First-principles data

compound	space group	case	functional	remark	calculated Eg [eV]	observed
NaLiZnSe₂ (sodium lithium zinc selenide)	C2/m	(010) facet, 8.1 Å slab	HISS	-	3.08	-
Sc-Rh-Pd-Ag compound Sc₄RhPd₂Ag	R3̄m	(101̄0) facet, 6.7 Å slab	HSE06	-	0.00	-
LuO₂ (lutetium oxide)	C2/m	-	HSE06	-	5.90	-
Ba₂HgSb₂ (barium mercury antimonide)	Cmc2₁	(100) facet, 4.9 Å slab	HSEsol	-	1.60	-
rock-salt YSb	Fm-3m	-	HSE06	-	0.00	-
Ga2 S1 Se1 Te1	Cc	-	GLLB-SC	-	3.10	-
V-Cu compound V₅Cu	Cmmm	(010) facet, 12.0 Å slab	HISS	-	0.00	-
Hf2AlC MAX phase	P63/mmc	(10-10) surface, 11.2 Å film	HSE06	-	0.00	-
Y₂LuScO₆ (yttrium lutetium scandium oxide)	P6̄m2	-	HSEsol+SOC	-	4.79	-
IrRh2Al4	Cmmm	-	WC	-	0.00	-
Y-Pd-Bi compound Y₆PdBi₂	P6̄2m	(101̄0) facet, 7.2 Å slab	HSE12s	-	0.00	-
Mg-Zr-Co compound MgZrCo	Cmcm	(110) facet, 12.4 Å slab	r2SCAN	-	0.00	-
InAlSbAs	P3m1	(11-20) surface, 8.6 Å film	HISS	-	2.04	-
Cs-Na-Bi compound CsNa₂Bi	Fm3̄m	(110) facet, 11.5 Å slab	r²SCAN+D3(BJ)	-	0.45	-
Cd5 S1 Te4	R3m	-	LDA	doubtful: the gap is so narrow that the bands may be crossed or inverted	0.11	-
Pd-Au-Bi compound Pd₄Au₄Bi	-	film, in (100) orientation,, ≈9-Å-thick layer with the outermost Au substituted by Cd, indices in the ordered crystal's lattice basis	HSE06	-	0.00	-
Fe2Co2Al	R-3m	-	LDA	-	0.00	-
Ag-Cu-Au-Sn compound AgCuAu₂Sn₂	Cmme	(010) facet, 19.9 Å slab	HSEsol	-	0.00	-
Ca3N2	R-3c	(10-10) surface, 3.5 Å film	PBEsol	-	0.35	bulk Ca3N2 (α, anti-bixbyite, Ia-3): band gap 1.55 eV
Ta3CSe3	R-3	sheet, 1 layer	vdW-DF3-opt2	-	0.00	-
YIr₂P₂ (yttrium iridium phosphide)	P4/nmm	-	HISS	-	0.00	-
Sr-Cu-Al compound Sr₃Cu₄Al₂	C2/m	(110) facet, 16.0 Å slab	HSE06	-	0.00	-
HfZrTaTe₆ (hafnium zirconium tantalum telluride)	Cm	-	LDA	-	0.00	-
Pt5PdGe2Si	Amm2	(010) surface, 11.4 Å film	r²SCAN+D3(BJ)	-	0.00	-
NaNiO2	P21/c	(110) surface, 11.7 Å film	HSEsol	-	1.67	-
AuGaBrI3	P1	-	LDA	-	1.78	-
SrAgCu	-	(11-20) film, about 11 Å thick, with Au for the outermost Ag	HISS	-	0.00	-
(100)-oriented F1 Se1 Zn1 surface	C2	6.8 Å slab	HSE06	-	2.28	-
Ge4Zn2O4Br3Cl	P1	-	HSE06	-	3.28	-
Ge1 Pt6 Si1	Cm	-	PBEsol	-	0.00	-
O4 Si1 Ti1	P6₃mc	-	HSE12	-	6.47	-
Ba3Zn2NiO6	C2	-	HISS	-	3.86	-